1. tricalcium diantimonide (Ca$_{3}$Sb$_{2}$) (P$\bar{3}$m1): r2SCAN+rVV10 and r2SCAN Fröhlich coupling constant α for electrons 1.08, polaron binding energy for electrons 26 meV, electron polaron mass 0.72 m_e, valence-band Fröhlich constant 0.952, hole polaron binding energy 23 meV, polaron effective mass m$_{p}$* (holes) 0.47 m_e
2. W3MoSe8 (P-6m2): DFT (r2SCAN) n (E ⊥ c) 3.848, n (E ∥ c) 2.536